HgO in P3221
functional: DFT (LDA)
remark: doubtful
hole conductivity effective mass (directional harmonic mean): 1.906 m_e

ordered ScGa$_{2}$Al$_{0.5}$In$_{0.5}$O$_{6}$ in C2, no. 5, +1% uniaxial strain parallel to [100]
functional: DFT-PBEsol
remark: doubtful
hole conductivity effective mass (directional harmonic mean): 2.354 m_e

Al$_{2}$GeS in I$\bar{4}$2d, no. 122, at p = 6 GPa
functional: DFT-PBEsol
hole conductivity effective mass (directional harmonic mean): 0.517 m_e
median optical excitation energy: 3.761 eV

Cd$_{5}$OTe$_{4}$ in I$\bar{4}$m2, no. 119, -3.6% axial strain along [001] at fixed cross-section
functional: DFT (r2SCAN)
hole conductivity effective mass (directional harmonic mean): 0.699 m_e
E(ε) − E(0): 7.081 meV/atom
axial stress under uniaxial loading (tensile positive): -2.095 GPa

CKNS in Pbcm, no. 57
functional: DFT-PBEsol
remark: doubtful
hole conductivity effective mass (directional harmonic mean): 1.402 m_e

La$_{6}$UO$_{12}$ (lanthanum uranium oxide) in R$\bar{3}$, no. 148, (0001) biaxial strain, ε = +1%
functional: r2SCAN+SOC
remark: doubtful
hole conductivity effective mass (directional harmonic mean): 3.692 m_e

Ta$_{4}$Ir$_{5}$P$_{5}$ (tantalum iridium phosphide) in I$\bar{4}$, no. 82, at p = 6 GPa
functional: DFT (r2SCAN)
remark: doubtful: two programs disagree under PBEsol
hole conductivity effective mass (directional harmonic mean): 2.203 m_e

C$_{4}$H$_{12}$CuN$_{2}$O$_{4}$ in P2$_{1}$/c, no. 14, at p = 1 GPa
functional: PBEsol+U+SOC
remark: doubtful
hole conductivity effective mass (directional harmonic mean): 4.364 m_e

MgCdHg4S2Se4 in P1
functional: DFT (r2SCAN)
hole conductivity effective mass (directional harmonic mean): 0.128 m_e

SnFI in Pnma
functional: optB88-vdW
hole conductivity effective mass (directional harmonic mean): 1.109 m_e

tetragonal O$_{2}$Zr
functional: TASK
remark: doubtful
hole conductivity effective mass (directional harmonic mean): 1.554 m_e

Ca3As2 in P63/mmc
functional: DFT (LDA)
hole conductivity effective mass (directional harmonic mean): 1.421 m_e
median optical excitation energy: 3.590 eV

ordered CdMnS$_{0.5}$Se$_{1.5}$ in P1, no. 1, +2.4% axial strain along [001] at fixed cross-section
functional: TPSS
hole conductivity effective mass (directional harmonic mean): 0.628 m_e
maximum local spin moment: 4.329 μ_B

ordered LaTa$_{0.5}$Nb$_{0.5}$O$_{4}$ in P$\bar{1}$, no. 2
functional: DFT-PBEsol
hole conductivity effective mass (directional harmonic mean): 1.875 m_e

Ba$_{2}$SrBr$_{6}$ (barium strontium bromide) in P$\bar{6}$2m, no. 189
functional: AM05
hole conductivity effective mass (directional harmonic mean): 1.020 m_e

C$_{12}$H$_{12}$S$_{4}$ in P2$_{1}$/c, no. 14
functional: DFT (LDA)
hole conductivity effective mass (directional harmonic mean): 0.688 m_e

CH$_{4}$N$_{2}$Te in P2$_{1}$2$_{1}$2, no. 18, at p = 0.5 GPa
functional: rVV10
hole conductivity effective mass (directional harmonic mean): 0.760 m_e

B$_{3}$N$_{5}$Sc$_{2}$ in I$\bar{4}$m2, no. 119
functional: SCAN+rVV10
remark: doubtful
hole conductivity effective mass (directional harmonic mean): 1.035 m_e

C$_{22}$F$_{14}$ in C2/m, no. 12
functional: PBEsol+D3(BJ)
remark: doubtful
hole conductivity effective mass (directional harmonic mean): 1.215 m_e

Cs2Rb2KCuSb2 in R-3m, -1% biaxial strain in the (10-10) plane
functional: DFT-PBEsol
remark: doubtful
hole conductivity effective mass (directional harmonic mean): 1.325 m_e

OSe$_{3}$Te in P1, no. 1
functional: WC
hole conductivity effective mass (directional harmonic mean): 0.724 m_e

Li$_{14}$N$_{6}$O$_{3}$P$_{2}$ in P$\bar{3}$, no. 147, (0001) biaxial strain, ε = +1.2%
functional: TPSS
hole conductivity effective mass (directional harmonic mean): 2.486 m_e

ordered PbHf$_{0.5}$Zr$_{0.5}$O$_{3}$ in Fm$\bar{3}$m, no. 225, constrained to the Pb$_{2}$HfTiO$_{6}$ lattice
functional: DFT (LDA)
hole conductivity effective mass (directional harmonic mean): 0.403 m_e

C$_{16}$H$_{6}$Cl$_{2}$N$_{4}$ in P2$_{1}$/c, no. 14, at p = 4 GPa
functional: r2SCAN+D3(BJ)
hole conductivity effective mass (directional harmonic mean): 1.805 m_e

C$_{4}$H$_{4}$S$_{2}$ in P2$_{1}$, no. 4
functional: r2SCAN+D3(BJ)-ATM
remark: doubtful
hole conductivity effective mass (directional harmonic mean): 3.599 m_e

Ca$_{2}$ScAgS$_{4}$ (calcium scandium silver sulfide) in P2/m, no. 10
functional: DFT (r2SCAN)
hole conductivity effective mass (directional harmonic mean): 0.567 m_e

Au2MoO4 in Fd-3m
functional: LDA+U
hole conductivity effective mass (directional harmonic mean): 2.298 m_e

CaInAsSe in R3m
functional: DFT (r2SCAN)
remark: doubtful
hole conductivity effective mass (directional harmonic mean): 0.230 m_e

LuBiO$_{4}$ (lutetium bismuth oxide) in P2$_{1}$/c, no. 14
functional: DFT (r2SCAN)
hole conductivity effective mass (directional harmonic mean): 3.150 m_e

C$_{16}$H$_{11}$IO in P1, no. 1
functional: GLLB-SC
hole conductivity effective mass (directional harmonic mean): 2.600 m_e

Ca$_{5}$P$_{8}$ (calcium phosphide) in C2/m, no. 12
functional: MVS
hole conductivity effective mass (directional harmonic mean): 0.673 m_e

NaAgO2 in Pmmm
functional: MGGAC
hole conductivity effective mass (directional harmonic mean): 1.865 m_e